Computed values

Compound & Space group & System & Theory & Remark & Result \\
\hline
the gas-phase dissociative electron attachment e⁻ + SF2Br → SF2 + Br⁻ & - & - & B2GP-PLYP-D3(BJ)//ωB97X-D3(BJ) & not checked against measurements & thermochemical threshold at 0 K -2.70 eV \\
fluorinated α-Al$_2$O$_3$(0001), θ(F) = 15.3 nm⁻² & - & ligand transfer F* + HBr → Br* + HF, which hands Br to a top Al atom (originally bonded to 3 O and 3 F), 1.37 nm² surface cell & r2SCAN+rVV10 & - & Bader charge on the reacting F atom in the transition state -0.77 e; Bader charge on the reacting H atom in the transition state 0.68 e; Bader charge on the reacting Br atom in the transition state -0.68 e \\
wz-Ga$_{0.75}$Sc$_{0.25}$N with a cation-site Gd concentration of 16.7% & - & zero pressure, single Ga$_{28}$Sc$_{12}$Gd$_8$N$_{48}$ SQS realization, uniform (no nucleation or domain walls) switching through the layered hexagonal structure & LDA & not checked against measurements & polarization reversal barrier 159.5 meV per formula unit; end-point energy difference of the switching path (final minus initial) at fixed dopant arrangement -4.5 meV per formula unit \\
cubic BAs & F$\bar{4}$3m & Cr interstitial defect (Cr$_\text{i}$) & DD-RSH-CAM & a lower state may be missing; this method missed its lab check & upper limit of the stable charge-state range 1 e; lowest charge state that is stable 0.00 e \\
niobium arsenide (NbAs) & I4$_1$md & - & RPBE on rescaled r2SCAN geometries & - & DOS_bulk(E$_F$) 0.0539 states/(eV atom) \\
gas-phase dissociative ionization e⁻ + SnMeEt → SnEt + CH3⁺ + 2 e⁻ & - & - & r2SCAN-D4//ωB97X-D3(BJ) & not checked against measurements & thermochemical threshold at 0 K 12.32 eV \\
yttrium silicide (YSi) & Cmcm & vacant Si site (Va$_\text{Si}$) & r2SCAN + dilute-defect thermodynamics & this method missed its lab check on diffusion in compounds; uses lower magnetic states in which it wasn't relaxed & effective formation energy at 300 °C in the stoichiometric crystal 2.08 eV; Arrhenius formation energy at 300 °C in Si-rich material (0.2 at.% excess Si) 3.45 eV; Arrhenius formation energy at 300 °C in Y-rich material (0.2 at.% excess Y) 0.00 eV \\
reaction BCl$_3$(OH$_2$)(g) + e⁻ → BCl$_2$(OH$_2$)⁻(g, weakly bound fragment complex) + Cl(g) & - & - & r2SCAN-D4//ωB97X-D3(BJ) & not checked against measurements & thermochemical threshold at 0 K 3.44 eV \\